DFT results

Within r2SCAN+U, FeSi₂O₅ [Cccm, orthorhombic] is found to have a volume per atom of 14 Å³ per atom.
Within DFT-r2SCAN, InBi (112) [P4/mmm, tetragonal] is found to have a workfunction of 4.1 eV.
Within DFT-r2SCAN, HfZrON₂ [Ibca, orthorhombic] is found to have a shear modulus G of 105 GPa and a Young's modulus (Y) of 273 GPa.
Within DFT-r2SCAN, NaCaCu₂H₆ [Fm-3m, cubic] is found to have a formation enthalpy of -0.3 eV atom⁻¹.
Within DFT-r2SCAN, YCuZn₄ [P-6m2, hexagonal] is found to have a r2SCAN square-wire resistivity ρ (w = 8 nm, T = 300 K) of 21.4 μΩ cm.
Within Eliashberg theory (on r2SCAN's linear response, with PBEsol's spin-orbit correction), TiTaCN [P4/mmm, tetragonal] (spin-orbit: if heavy) is found to have a coherence length ξ of the defect-free superconductor from r2SCAN, with any correction for spin-orbit interaction of 39 nm, a relative spread of the superconducting gap over the Fermi surface (r2SCAN, with any SOC correction) of 32 % and a λ⟨ω²⟩ (r2SCAN, with any SOC correction) of 1232 meV².
Within r2SCAN+U, Mn₂Ge₃O₈ [C2/m, monoclinic] is found to have a magnetic moment per atom of 0.0 μB per atom.
When LaSn3 (Pm-3m) is measured, the formation enthalpy is -253.6 kJ/mol. L12 LaSn3 [Pm-3m] was studied in DFT-r2SCAN, where its formation enthalpy equals -0.6 eV atom⁻¹.
Within DFT-r2SCAN, LaIrO₃ (011) [Pnma, orthorhombic] (remark: may be polar) is found to have a surface energy γ of 1.6 J/m².
Within DFT-r2SCAN, ReB [P-6m2, hexagonal] is found to have a formation enthalpy of -0.3 eV atom⁻¹.
Within DFT-r2SCAN, ThNiSi [P6₃/mmc, hexagonal] is found to have a magnetic moment per atom of 0.0 μB per atom.
Within DFT-r2SCAN, Li₃Al (211) [Pm-3m, cubic] is found to have a surface energy γ of 0.4 J/m².
Within DFT-r2SCAN, ScAl₁₆N₁₇ [Cmc2₁, orthorhombic] is found to have a magnetic moment per atom of 0.0 μB per atom.
Within G0W0@r2SCAN, ordered Ge₀.₅Si₀.₅ [P3₁12, trigonal] (start: r²SCAN) is found to have a G0W0-corrected r2SCAN minimum direct band gap of 2.41 eV and a lowest direct bandgap relative to the fundamental bandgap (one-shot GW from r2SCAN) of 0.44 eV.
Cd₂P₂Se₆ [R-3, rhombohedral] was studied in a model fitted to full electron-phonon transport (PBEsol, on bands fitted to HSE06's), where its maximum n-type power factor (direction-averaged, from a model fitted to full matrix elements) equals 7.0 μW/(cm K²).
Be₃Al₂Th₃O₁₂ [Ia-3d, cubic] was studied in DFT-r2SCAN, where its formation enthalpy equals -3.4 eV atom⁻¹.
Within DFT-r2SCAN, ordered Ga₀.₅Al₀.₅Sb [P-4m2, tetragonal] is found to have a volume per atom of 29 Å³ per atom.
Within Meep, on r2SCAN, SnTaS₂ [P6₃/mmc, hexagonal] is found to have a polarization extinction ratio (PER) of the wire grid at 248 nm of 53.6 dB and a WGP transmission T (λ = 248 nm) of 42 %.
Within DFT-r2SCAN, the (001) surface of BaIr2As2 [I4/mmm] is found to have a surface energy γ of 0.6 J/m².
BaMg₄SnSb₂ [R-3m, rhombohedral] (temperature: 900, bands: hse06, carriers: electrons, doping: 19) was studied in AMSET without the carriers' screening of phonons (r2SCAN's bands fitted to HSE06's, with spin-orbit coupling), where its Seebeck coefficient calculated with AMSET at 900 K and an electron concentration of 10¹⁹ cm⁻³ equals -382 μV K⁻¹, its AMSET power factor at 900 K and optimal electron doping equals 28.3 μW/(cm K²), its AMSET power factor at 900 K and optimal electron doping along the most favourable axis equals 37.6 μW/(cm K²), its n-type power factor anisotropy at 900 K (AMSET, best-axis peak over worst-axis value at the same doping) equals 3.9 and its zT_max (n-type, 900 K, assumed κ_lat) equals 1.30.
V₃Co₂SiN [Fd-3m, cubic] was studied in DFT-r2SCAN, where its volumetric mass density equals 6.93 g cm⁻³, its atomisation energy per atom equals 5.47 eV atom⁻¹ and its Fermi-level density of states equals 0.595 per eV per atom.
K2TeSe [Pnma] was studied in an independent-particle absorption spectrum (r2SCAN, shifted to HSE06's gap), where its calculated energy of the absorption threshold above the fundamental gap equals 0.70 eV, its Δn at 589 nm equals 1.296 and its index of refraction n for 589 nm light equals 2.72.
Na₃LiMg₄Al₂(PO₄)₆ [C2, monoclinic] was studied in DFT-r2SCAN, where its calculated minimum direct energy gap equals 5.94 eV.
Within DFT-PBEsol, ScMoC₂ [R-3m, rhombohedral] is found to have a volumetric mass density of 6.32 g cm⁻³, an E_hull (compound itself excluded from the hull) of 19 meV/atom and a Fermi-level density of states of 0.43 per eV per atom.